DFT results

AuLi2 in No. 62 | PET-OMAD-S (machine-learned potential) | structural energy difference relative to the Immm form 10.27 meV/atom